Computed values

Task: estimate the r2SCAN with HSE06 band edges result for a P-for-Si substitution (P_Si) in orthorhombic Cu2SiS3 (Cmc21, no. 36).
Answer: no. of unpaired e⁻ (charge +1) 0.00, no. of unpaired e⁻ (charge 0) 1 and no. of unpaired e⁻ (charge -1) 0.00

Task: estimate the r2SCAN with HSE06 band edges result for a Si-for-B substitution (Si_B) in orthorhombic Mg8B5N10I (Imma, no. 74) (Wyckoff site 8h, x = 0, y = 0.04, z = 0.65).
Answer: ZPL (h⁺ capture at q = 0) 2.26 eV, lattice relaxation energy for hole capture by the 0 charge state 1.36 eV, average vibrational quantum for hole capture by a center of charge 0 48 meV, ΔEb (classical, nonradiative hole capture, q = 0) 0.15 eV, PL band maximum ħω_max for radiative capture of a VBM hole in charge state 0 0.90 eV and free-to-bound emission linewidth at 300 K (hole capture in charge state 0) 0.71 eV

Task: estimate the DD-RSH-CAM result for Cu vacancy in SrLuCuS3 (Cmcm) (remark: further charges may be stable).
Answer: transition level ε(+/−) measured from the VBM 0.49 eV and transition level ε(+/−) measured down from the CBM 2.30 eV

Q: What does r2SCAN meta-GGA give for the (110) triclinic MgGe2O5 surface (P-1, no. 2) (top layer O, then O, O and O, from the bulk band edges)?
A: The E_vac − E_CBM is 4.48 eV.